DFT results

trigonal ordered Ge0.25Si0.75O2 in P3, at 1.5 GPa / GLLB-SC / electron effective mass: 0.72 m_e